Computed values

[ωB97X-D3(BJ)] gaseous Ge(allyl)Me3⁺, doublet, cation of: (allyl)trimethylgermane: zero-point energy correction = 4.911 eV
[ωB97X-D3(BJ)] gaseous IrMeF2, name: difluoro(methyl)iridium: zero-point energy correction = 1.111 eV, smallest harmonic wavenumber = 112 cm⁻¹, maximum harmonic vibrational wavenumber = 3183 cm⁻¹
[ωB97X-D3(BJ)] gaseous ZrCpF3, name: (cyclopentadienyl)trifluorozirconium: zero-point energy correction = 2.487 eV
[ωB97X-D3(BJ)] gaseous ScOBr, name: bromooxoscandium: zero-point energy correction = 0.090 eV
[ωB97X-D3(BJ)] gaseous GaFI⁺, singlet, cation of: fluoroiodogallium: zero-point energy correction = 0.085 eV
[ωB97X-D3(BJ)] gaseous CuCl(thf)⁻, doublet, in loosely held pieces, anion of: chloro(tetrahydrofuran)copper: zero-point energy correction = 3.250 eV
[ωB97X-D3(BJ)] gaseous Re(OH)3, name: trihydroxorhenium: zero-point energy correction = 1.106 eV, smallest harmonic wavenumber = 180 cm⁻¹, maximum harmonic vibrational wavenumber = 3806 cm⁻¹
[ωB97X-D3(BJ)] gaseous CS, name: carbon monosulfide: zero-point energy correction = 0.085 eV, harmonic frequency = 1368 cm⁻¹
[ωB97X-D3(BJ)] gaseous FeOCl, name: chlorooxoiron (remark: a ground state's spin is unsure): zero-point energy correction = 0.091 eV
[ωB97X-D3(BJ)] gaseous La(NH2), name: amidolanthanum: zero-point energy correction = 0.618 eV
[ωB97X-D3(BJ)] gaseous RuCpEt(CO)⁺, doublet, cation of: carbonyl(cyclopentadienyl)(ethyl)ruthenium: zero-point energy correction = 4.361 eV
[ωB97X-D3(BJ)] gaseous NiF3⁻, triplet, anion of: nickel trifluoride: zero-point energy correction = 0.127 eV
[ωB97X-D3(BJ)] gaseous CHF=CF⁻, singlet, anion of: 1,2-difluorovinyl radical: zero-point energy correction = 0.622 eV, smallest harmonic wavenumber = 241 cm⁻¹, maximum harmonic vibrational wavenumber = 3211 cm⁻¹
[ωB97X-D3(BJ)] gaseous SiMe2(NHMe), name: dimethyl(methylamido)silicon: zero-point energy correction = 3.499 eV
[ωB97X-D3(BJ)] gaseous Ir(CNMe)⁺, triplet, cation of: (methyl isocyanide)iridium: zero-point energy correction = 1.309 eV, smallest harmonic wavenumber = 156 cm⁻¹, maximum harmonic vibrational wavenumber = 3195 cm⁻¹
[ωB97X-D3(BJ)] gaseous InH3(SMe2)⁺, doublet, in loosely held pieces, cation of: (dimethyl sulfide)trihydridoindium (remark: DFT may falsely share the charge between the ion's pieces): zero-point energy correction = 2.551 eV
[ωB97X-D3(BJ)] gaseous TeF5⁺, singlet, cation of: tellurium pentafluoride: zero-point energy correction = 0.345 eV, smallest harmonic wavenumber = 99 cm⁻¹, maximum harmonic vibrational wavenumber = 804 cm⁻¹
[ωB97X-D3(BJ)] gaseous BBr3(OMe2)⁻, doublet, in loosely held pieces, anion of: tribromo(dimethyl ether)boron: zero-point energy correction = 2.169 eV
[ωB97X-D3(BJ)] gaseous TiCpCl⁻, quartet, anion of: chloro(cyclopentadienyl)titanium (remark: a ground state's spin is unsure): zero-point energy correction = 2.277 eV
[ωB97X-D3(BJ)] gaseous Ta(NtBu)(OH), name: (tert-butylimido)(hydroxo)tantalum: zero-point energy correction = 3.812 eV
[ωB97X-D3(BJ)] gaseous Ru(CO)4(PH3), name: tetracarbonyl(phosphine)ruthenium: zero-point energy correction = 1.682 eV
[ωB97X-D3(BJ)] gaseous VH2, name: vanadium dihydride: zero-point energy correction = 0.236 eV
[ωB97X-D3(BJ)] gaseous ReH3⁺, quartet, cation of: rhenium trihydride: zero-point energy correction = 0.483 eV
[ωB97X-D3(BJ)] gaseous MgF(OH)⁺, doublet, cation of: fluoro(hydroxo)magnesium: zero-point energy correction = 0.332 eV